WMo3Se5Te3 (space group Pm), bismuth replacing tellurium (Bi_Te) (site 2 of 3), 1 of 6 replaced
functional: r²SCAN+D3(BJ)
substitution energy: 1.5 eV

Fe5Al8 (space group I-43m), Tl substituting for Al (12-fold site), 1 in 16
functional: r²SCAN+rVV10
remark: doubtful: it includes the strain energy of another functional's geometry
substitution energy: 2.6 eV

SnGeSSe3 (space group P-1), tellurium replacing selenium (Te_Se) (site 1 of 3), 1 of 12 replaced
functional: HSE06+D3(BJ)
remark: doubtful: it includes the strain energy of another functional's geometry
substitution energy: 0.7 eV

GeSiCSn (space group Cm), aluminum replacing germanium (Al_Ge) (site 1 of 3), 1 of 6 replaced
functional: mBEEF
remark: doubtful: it includes the strain energy of another functional's geometry
substitution energy: 0.8 eV

hafnium carbide Hf7C3 (space group R-3m), niobium replacing hafnium (Nb_Hf) (site 2 of 4), 1 of 28 replaced
functional: PET-MAD-S 1.6 (machine-learned potential)
substitution energy: 0.5 eV

Mg2Pt3Ga2 intermetallic (space group R-3m), aluminum replacing gallium (Al_Ga), 1 of 14 replaced
functional: PET-OMat-S (machine-learned potential)
substitution energy: -0.7 eV

potassium iron titanium oxide KFeTi2O6 (space group C2/c), fluorine replacing oxygen (F_O) (site 3 of 3), 1 of 24 replaced
functional: r2SCAN meta-GGA
remark: not the ground state
substitution energy: -0.6 eV

magnesium aluminate spinel (space group Fd-3m), platinum replacing magnesium (Pt_Mg), 1 of 8 replaced
functional: AM05
remark: doubtful: it includes the strain energy of another functional's geometry
substitution energy: 8.6 eV

GaAl4As3Sb2 (space group I-4m2), germanium replacing aluminum (Ge_Al) (site 1 of 2), 1 of 20 replaced
functional: DFT (PBEsol)
remark: doubtful
substitution energy: 1.2 eV

Pd3Au3Ga2 intermetallic (space group P-62m), zinc replacing palladium (Zn_Pd), 1 of 9 replaced
functional: r2SCAN meta-GGA
remark: doubtful
substitution energy: 0.7 eV

scandium copper silicide ScCu2Si (space group Cmcm), arsenic replacing silicon (As_Si), 1 of 8 replaced
functional: HSE06 hybrid DFT
remark: doubtful: it includes the strain energy of another functional's geometry
substitution energy: -0.7 eV

strontium indium aluminum germanide SrInAlGe2 (space group P3m1), tin replacing aluminum (Sn_Al), 1 of 9 replaced
functional: MACE-MPA-0 (machine-learned potential)
substitution energy: 0.4 eV

velikite (Cu2HgSnS4), magnesium replacing copper (Mg_Cu), 1 of 8 replaced
functional: PET-OMat-S (machine-learned potential)
substitution energy: -1.7 eV

GeSi15 (space group R3), P substituting for Si (site 5 of 7), 1 in 30
functional: PET-MAD-S 1.6 (machine-learned potential)
substitution energy: -0.3 eV

rhombohedral graphite (C) (space group R-3m), Li substituting for C, 1 in 50
functional: DFT-LDA
remark: doubtful: it includes the strain energy of another functional's geometry
substitution energy: 7.0 eV

RuAsP (space group P2/m), tin replacing arsenic (Sn_As), 1 of 8 replaced
functional: DFT (PBEsol)
substitution energy: 1.6 eV

Ca3AsClBr2 (space group P4/mmm), antimony replacing arsenic (Sb_As), 1 of 4 replaced
functional: DFT-LDA
substitution energy: 0.8 eV

calcium manganese tin oxide CaMn2SnO6 (space group R3), cobalt replacing manganese (Co_Mn) (site 2 of 2), 1 of 8 replaced
functional: r²SCAN+rVV10
substitution energy: 1.9 eV

platinum cobalt oxide PtCoO2 (space group R-3m), silver replacing platinum (Ag_Pt), 1 of 7 replaced
functional: r²SCAN+rVV10
substitution energy: 0.8 eV

titanium iridium oxide Ti3IrO (space group Cmcm), ruthenium replacing iridium (Ru_Ir), 1 of 6 replaced
functional: r²SCAN+rVV10
remark: doubtful: it includes the strain energy of another functional's geometry
substitution energy: 0.7 eV

Sc5Sn3 (space group P63/mcm), Bi substituting for Sn, 1 in 12
functional: mBEEF
remark: doubtful: it includes the strain energy of another functional's geometry
substitution energy: 0.1 eV

RuNi3Si4 (space group R3), Bi substituting for Si (next to 6 Ni, 1 Ru and 6 Si), 1 in 16
functional: vdW-DF-cx
remark: doubtful: it includes the strain energy of another functional's geometry
substitution energy: 3.3 eV

VW2GeSi5 (space group I4mm), Mo substituting for V, 1 in 4
functional: optPBE-vdW
remark: doubtful: it includes the strain energy of another functional's geometry
substitution energy: -0.1 eV

yttrium lutetium scandium oxide Y2LuScO6 (space group P-6m2), nitrogen replacing oxygen (N_O) (next to 3 Lu), 1 of 18 replaced
functional: MACE-MPA-0 (machine-learned potential)
substitution energy: 4.8 eV

CaAu4Al8Si (space group P4mm), Pt substituting for Au (site 4 of 4), 1 in 8
functional: DFT (PBEsol)
substitution energy: -1.0 eV

zirconium titanium selenide ZrTiSe4 (space group P2/m), nitrogen replacing selenium (N_Se) (next to 2 Ti and 1 Zr), 1 of 16 replaced
functional: r²SCAN+D3(BJ)
substitution energy: 0.8 eV

HInO2 (space group P213), thallium replacing indium (Tl_In), 1 of 8 replaced
functional: DFT (PBEsol)
substitution energy: 2.4 eV

NbVSb4 (space group Cm), W substituting for Nb, 1 in 6
functional: PET-MAD-S 1.6 (machine-learned potential)
substitution energy: 1.6 eV

gallium aluminum antimonide GaAl3Sb4 (space group I-42m), bismuth replacing antimony (Bi_Sb), 1 of 20 replaced
functional: DFT (PBEsol)
substitution energy: 0.5 eV

Sr2CaIr intermetallic (space group Pnma), cobalt replacing iridium (Co_Ir), 1 of 8 replaced
functional: MS-B86bl
remark: doubtful: it includes the strain energy of another functional's geometry
substitution energy: 1.7 eV

Au4Ag7 (space group P-6m2), Pt substituting for Au (11-fold site), 1 in 16
functional: optB86b-vdW
remark: doubtful: it includes the strain energy of another functional's geometry
substitution energy: 0.1 eV

ferroelectric lithium niobate, rhodium replacing niobium (Rh_Nb), 1 of 8 replaced
functional: PET-OMat-S (machine-learned potential)
substitution energy: 7.9 eV